When Cs2NaInF6 (Fm-3m) is measured, a = 8.905 Å (K2NaCrF6 type, Guinier powder X-ray diffraction) and the density is 4.87 g/cm³ (K2NaCrF6 type, X-ray density). When double perovskite Cs₂NaInF₆ is calculated with PBEsol, the length of lattice vector a is 8.869 angstrom, the density is 4.927 g cm⁻³ and the average nearest-neighbor distance is 2.324 angstrom. We ran PBE+U on RbMn2F7 (Cmmm) and found that its length of lattice vector a is 6.294 angstrom, its b-axis lattice constant is 12.45 angstrom and its c lattice constant is 3.874 angstrom. When monoclinic Al1 In3 N7 Sc3 (Cm) (+2% (001) biaxial strain) is calculated with r²SCAN, the length of lattice vector a is 14.22 angstrom, the b-axis lattice constant is 3.261 angstrom, the c lattice constant is 7.778 angstrom, the density is 6.018 g cm⁻³, the average nearest-neighbor distance is 2.224 angstrom and the shortest Al nearest-neighbour distance is 2.122 angstrom. When orthorhombic Gd1 Mn4 Si2 (Pnnm) is calculated with PBE+U, the length of lattice vector a is 6.767 angstrom, the b-axis lattice constant is 14.84 angstrom and the c lattice constant is 3.906 angstrom. When Fe4GeO8 (P-1) is calculated with PBE+U, the length of lattice vector a is 3.070 angstrom, the b-axis lattice constant is 6.494 angstrom and the c lattice constant is 8.067 angstrom. We ran PBE on HfWO5 (I4mm) (at 9 GPa) and found that its length of lattice vector a is 5.302 angstrom, its c lattice constant is 9.069 angstrom, its density is 5.762 g cm⁻³, its average nearest-neighbor distance is 1.846 angstrom, its shortest Hf nearest-neighbour distance is 1.930 angstrom and its longest Hf–X distance (X = first-shell neighbor) is 1.985 angstrom. When trigonal La3 O6 Y1 (P3m1) is calculated with PBEsol, the length of lattice vector a is 3.844 angstrom, the c lattice constant is 11.94 angstrom, the density is 6.538 g cm⁻³ and the average nearest-neighbor distance is 2.358 angstrom. When monoclinic B2 Co1 Mn1 Pt2 (Cm) (+1.2% (001) biaxial strain) is calculated with PBEsol, the length of lattice vector a is 7.590 angstrom, the b-axis lattice constant is 4.567 angstrom, the c lattice constant is 5.284 angstrom, the density is 13.59 g cm⁻³, the average nearest-neighbor distance is 2.124 angstrom and the shortest B nearest-neighbour distance is 1.936 angstrom.